Computed values

1. scandium indium sulfide ScInS2 (#160): SevenNet-l3i5 (machine-learned potential) elastic constant C44 9.36 GPa, ν (Hill average) 0.327, longitudinal wave speed cL in a polycrystal 4.068 km s⁻¹, transverse sound velocity vt of the polycrystalline aggregate 2.064 km s⁻¹, Debye temperature derived from elastic moduli 243.4 K